Crystal, Symmetry, System, Theory, Remark, Result
indium gallium aluminum phosphide In5GaAlP7, "R3m, No. 160", -, r2SCAN, -, m_h* (harmonic average over directions) 0.231 mₑ
Cd3SnS3Se, "P4/mmm, No. 123", -, WC, -, electronic density of states near the Fermi level (within about 0.2 eV) 0.162 states/eV per atom
MnPd3Zn4 intermetallic, "P4/mmm, No. 123", under biaxial strain of +1% in the (001) plane, PBEsol+DMFT, -, maximum PM-phase persistent d-shell moment 3.010 μB; largest instantaneous d-shell moment m_inst 3.230 μB
Zr4N3, C2/m, -, WC, -, electronic density of states near the Fermi level (within about 0.2 eV) 0.378 states/eV per atom
CsRbCdFeH6, "P3m1, No. 156", -, PBEsol, -, single-crystal elastic constant C33 137.8 GPa; single-crystal elastic constant C44 6.21 GPa; Poisson's ratio (Hill) 0.265; polycrystalline longitudinal elastic wave velocity v_l 3.154 km s⁻¹; polycrystalline shear wave velocity 1.784 km s⁻¹; Debye temperature derived from elastic moduli 234.9 K
ordered inverse spinel dizinc titanate, -, under biaxial strain of +0.75% in the (001) plane, rigid-ion Morse (force field), -, strain energy E_s 0.742 meV per atom; average in-plane stress (tensile positive) 1.499 GPa
CrMn2Al5 intermetallic, "I4/mmm, No. 139", -, PBEsol, -, magnetic moment 0.74 μB per atom
GaAlBP3, "Cm, No. 8", -, RPA@r²SCAN, -, formation energy per atom -0.47 eV atom⁻¹
CeRu2P2, I4/mmm, -, LDA, -, volume 15.4 Å^3/atom
titanium manganese telluride TiMnTe4, "P-3m1, No. 164", under biaxial strain of +1.5% in the (0001) plane, rev-vdW-DF2, -, magnetic moment 0.45 μB per atom
Rb2AgRuF6, Fm-3m, -, LDA, -, magnetic moment 0.10 μB per atom
ordered ScAs0.5Sb0.5, "R-3m, No. 166", under biaxial strain of +0.75% in the (10-10) plane, mBEEF, -, volume 23.1 Å^3/atom
Mg2ScSbO6, "R3, No. 146", -, BEEF-vdW, -, single-crystal elastic constant C13 87.95 GPa; single-crystal elastic constant C33 253.6 GPa; single-crystal elastic constant C44 90.32 GPa; Poisson's ratio (Hill) 0.256; polycrystalline longitudinal elastic wave velocity v_l 7.731 km s⁻¹; polycrystalline shear wave velocity 4.424 km s⁻¹
BaPdF5, Immm, +0.5% biaxial strain in the (001) plane, r2SCAN, -, volume 19.0 Å^3/atom
LuSF, R-3m, +2.25% shear strain between [0001] and [11-20], PBEsol, -, lowest optical phonon frequency at Γ (imaginary shown as negative) 42.98 1/cm; mean electronic dielectric constant ε_∞ 5.201; zero-frequency electronic refractive index (directional average) 2.281
PbGe4SiN8, "I-4, No. 82", +1.6% uniaxial deformation along [001], HSE06, -, theoretical E_g (direct) 2.743 eV; strain energy E_s 1.453 meV per atom; uniaxial stress (tension positive) 2.615 GPa
HfZr2S2Te3Se, "P1, No. 1", "Cm ordering, 31% unlike pairs", HISS, doubtful, theoretical energy gap 0.49 eV
In2AlAs2Sb, "P-3m1, No. 164", -, LDA, -, electronic density of states near the Fermi level (within about 0.2 eV) 0.480 states/eV per atom
Mg2LaAs2, P-3m1, -, r2SCAN, -, electronic density of states near the Fermi level (within about 0.2 eV) 0.358 states/eV per atom
hafnium zirconium selenide HfZr5Se6, "P-62m, No. 189", -, HISS+SOC, -, volume 22.2 Å^3/atom
Pd2AuAgSn4 intermetallic, "P-3m1, No. 164", with the lattice vectors of Pd2AuCuSn4, mBEEF, -, theoretical energy gap 0.00 eV
scandium nickel boride Sc2Ni6B, "Fm-3m, No. 225", +2.4% uniaxial deformation along [110], PET-OMat-S (machine-learned potential), -, volume 12.1 Å^3/atom
strontium iridium rhodium oxide SrIrRhO6, "P312, No. 149", -, TASK, -, electronic density of states near the Fermi level (within about 0.4 eV) 0.519 states/eV per atom; spin polarization ratio near the Fermi energy 25.54 %; largest single-site spin moment (m_max) 0.998 μB
hafnium zirconium vanadium nitride Hf2ZrVN4, "Pmmm, No. 47", pressure: 9 GPa, MACE-MPA-0 (machine-learned potential), -, volume 10.9 Å^3/atom